Simulation summary

At the DFT (r2SCAN) level, Hf4Os5Al [P4/mmm, No. 123] shows a total magnetic moment per atom of 0.00 μB/atom. According to DFT (r2SCAN), Cu2ZnSiSe2S2 [C2, No. 5] has a total magnetic moment per atom of 0.00 μB/atom. At the DFT (r2SCAN) level, Sr2CaAlO4F [Fmmm] shows a total magnetic moment per atom of 0.00 μB/atom. At the r2SCAN+rVV10 level, MgZrI6 [P-31c] shows a total magnetic moment per atom of 0.00 μB/atom. According to r2SCAN+U+rVV10, V3MoO6 [R3] has a total magnetic moment per atom of 0.00 μB/atom. According to DFT (r2SCAN), Sc4CoRu3 [I4/mmm, No. 139] has a total magnetic moment per atom of 0.00 μB/atom. According to hybrid DFT (HSE06), Ca2PtO4 [Pbam, No. 55] has a total magnetic moment per atom of 0.00 μB/atom. According to DFT (r2SCAN), Ni3RhZn4 [Pmmm, No. 47] has a total magnetic moment per atom of 0.00 μB/atom. According to hybrid DFT (HSE06), LaTmO3 [Pnma, No. 62] (remark: 4f moments left out) has a total magnetic moment per atom of 0.00 μB/atom. According to hybrid DFT (HSE06), WSb14O24 [P1] has a total magnetic moment per atom of 0.00 μB/atom. According to r2SCAN+D4, CdSiN2 [Pna21, No. 33] has a total magnetic moment per atom of 0.00 μB/atom. According to DFT (r2SCAN), Ru4Rh5 [I4/mmm, No. 139] has a total magnetic moment per atom of 0.00 μB/atom.